RhAg3Zn4(110) surface (P4/mmm) (4.3 Å film) was studied in DFT-HSE06 (remark: doubtful), where its density of states N(E) averaged over approximately E_F ± 0.2 eV equals 0.230 states/eV per atom.
Zr4C2TeSe(11-20) surface (P-6m2) (3.5 Å film) was studied in DFT (LDA), where its density of states N(E) averaged over approximately E_F ± 0.2 eV equals 0.708 states/eV per atom.
The (010) surface of HfRuSi (Pnma) (6.1 Å film) was studied in mBEEF, where its density of states N(E) averaged over approximately E_F ± 0.2 eV equals 0.592 states/eV per atom.
SrCuGaSi2 (I-4m2) was studied in DFT-r2SCAN, where its density of states N(E) averaged over approximately E_F ± 0.2 eV equals 0.180 states/eV per atom.
Within DFT (LDA), FePdP (P4/nmm) is found to have a density of states N(E) averaged over approximately E_F ± 0.2 eV of 0.921 states/eV per atom.
BaPdGe2 (R-3m) was studied in r2SCAN+SOC, where its density of states N(E) averaged over approximately E_F ± 0.2 eV equals 0.340 states/eV per atom and its mean Fermi velocity ⟨v_F⟩ equals 5.778 10⁵ m/s.
Ag4Cu(110) surface (P4/mmm) (4.0 Å film) was studied in DFT-r2SCAN (remark: doubtful), where its density of states N(E) averaged over approximately E_F ± 0.2 eV equals 0.358 states/eV per atom.
The (001) surface of Ta8Pt (Fmmm) (20.5 Å film) was studied in DFT-r2SCAN, where its density of states N(E) averaged over approximately E_F ± 0.2 eV equals 0.905 states/eV per atom.
Ru2Pt2NiAl5(110) surface (P4/mmm) (8.6 Å film) was studied in DFT-PBEsol, where its density of states N(E) averaged over approximately E_F ± 0.2 eV equals 0.533 states/eV per atom.
Within DFT (LDA), IrAl3(001) surface (Cmcm) (12.7 Å film) is found to have a density of states N(E) averaged over approximately E_F ± 0.2 eV of 0.433 states/eV per atom.
PdNi2Sn4(110) surface (C2/m) (7.8 Å film) was studied in DFT-HSE06, where its density of states N(E) averaged over approximately E_F ± 0.2 eV equals 0.444 states/eV per atom.
CaMgIn(001) surface (Pnma) (17.5 Å film) was studied in DFT-r2SCAN, where its density of states N(E) averaged over approximately E_F ± 0.2 eV equals 0.699 states/eV per atom.
MgCoGe(100) surface (P4/nmm) (17.3 Å film) was studied in SCAN+rVV10, where its density of states N(E) averaged over approximately E_F ± 0.2 eV equals 0.661 states/eV per atom.
SrZn2(11-20) surface (P63/mmc) (8.7 Å film) was studied in DFT-HSE06, where its density of states N(E) averaged over approximately E_F ± 0.2 eV equals 0.475 states/eV per atom.
Within vdW-DF-cx, the (100) surface of V4Mo5 (I4/mmm) (9.1 Å film) is found to have a density of states N(E) averaged over approximately E_F ± 0.2 eV of 1.385 states/eV per atom.
Within MGGAC, VWMo2Si8(010) surface (Cmm2) (11.7 Å film) is found to have a density of states N(E) averaged over approximately E_F ± 0.2 eV of 0.450 states/eV per atom.
A (001)-oriented slab of ZrNb2Mo2 (about 9 Å thick (on the ordered crystal's own axes), with W for the outermost Mo) was studied in HSEsol, where its density of states N(E) averaged over approximately E_F ± 0.2 eV equals 0.902 states/eV per atom.
Within optPBE-vdW, the (11-20) surface of BaPtZn (P63/mmc) (4.4 Å film) (remark: doubtful) is found to have a density of states N(E) averaged over approximately E_F ± 0.2 eV of 0.601 states/eV per atom.
Within DFT (LDA), SrNi2In2(110) surface (C2/m) (11.4 Å film) is found to have a density of states N(E) averaged over approximately E_F ± 0.2 eV of 0.715 states/eV per atom.
The (010) surface of BaIrP (Cmce) (7.7 Å film) was studied in DFT-PBEsol, where its density of states N(E) averaged over approximately E_F ± 0.2 eV equals 0.597 states/eV per atom.
Mg3Si2(100) surface (P43212) (10.4 Å film) was studied in HSE12s, where its density of states N(E) averaged over approximately E_F ± 0.2 eV equals 0.177 states/eV per atom.
Within DFT-r2SCAN, CaNiIn4(110) surface (Cmcm) (8.5 Å film) is found to have a density of states N(E) averaged over approximately E_F ± 0.2 eV of 0.591 states/eV per atom.
Within DFT-PBEsol, ZrCuSn (P-6m2) is found to have a density of states N(E) averaged over approximately E_F ± 0.2 eV of 0.442 states/eV per atom, a Voigt–Reuss–Hill shear modulus of 66.83 GPa, a VRH-averaged elastic modulus E of 169.3 GPa, an elastic tensor component C11 of 220.3 GPa, an elastic tensor component C12 of 92.92 GPa and an elastic tensor component C13 of 77.40 GPa.
vanadium(11-20) surface (Im-3m) (10.7 Å film) was studied in DFT-HSE06, where its density of states N(E) averaged over approximately E_F ± 0.2 eV equals 1.069 states/eV per atom.
Within r2SCAN+SOC, TaMo6(100) surface (I4/mmm) (7.9 Å film) is found to have a density of states N(E) averaged over approximately E_F ± 0.2 eV of 0.965 states/eV per atom.
TiCoGeSi(100) surface (Pmn21) (5.7 Å film) was studied in WC, where its density of states N(E) averaged over approximately E_F ± 0.2 eV equals 0.792 states/eV per atom.
Zr2Ni2Au(100) surface (P4/mbm) (10.4 Å film) was studied in DFT-HSE06, where its density of states N(E) averaged over approximately E_F ± 0.2 eV equals 0.466 states/eV per atom.
Within r2SCAN+rVV10, Ta7Mo(100) surface (I4/mmm) (6.9 Å film) (remark: doubtful) is found to have a density of states N(E) averaged over approximately E_F ± 0.2 eV of 1.131 states/eV per atom.
Ba4PtP(001) surface (C2/c) (12.7 Å film) was studied in r2SCAN+SOC, where its density of states N(E) averaged over approximately E_F ± 0.2 eV equals 0.863 states/eV per atom.
Y2Mo2Ge2C(100) surface (C2/m) (9.2 Å film) was studied in DFT-HSE06, where its density of states N(E) averaged over approximately E_F ± 0.2 eV equals 0.390 states/eV per atom.
Np2NSb (R-3m) was studied in DFT (LDA), where its density of states N(E) averaged over approximately E_F ± 0.2 eV equals 2.632 states/eV per atom, its mean Fermi velocity ⟨v_F⟩ equals 1.092 10⁵ m/s, its spin polarization near the Fermi level equals 73.34 % and its largest single-site spin moment (m_max) equals 2.809 μB.
Within DFT-HSE06, InGaBi2 (I-42d) is found to have a density of states N(E) averaged over approximately E_F ± 0.2 eV of 0.023 states/eV per atom.